HSE gives Y4InN5 in I4/m a calculated lowest direct bandgap of 2.36 eV.

GGA-PBEsol predicts that Y2MoFe3 in P63/mmc has a bulk modulus K of 130 GPa.

r²SCAN+rVV10 predicts that HfAs2 in Pnma has a mean atomic volume of 18.6 A^3/atom.

r²SCAN+U predicts that Ba3Ni2O5 in Cmce has a calculated lowest direct bandgap of 1.18 eV.

r²SCAN predicts that Hf4Mn2In5 in P2/m has a net spin moment of 0.41 Bohr magnetons per atom.

r²SCAN+rVV10 predicts that a (310) slab of InSe in I4/m has a surface energy of 0.55 J m⁻².

r²SCAN+U gives ZnCrF4 in P21/c a mean atomic volume of 12.2 A^3/atom.

r²SCAN+rVV10 gives Cu2HgBeO5 in P2 a formation energy from the elements of -1.05 eV/atom.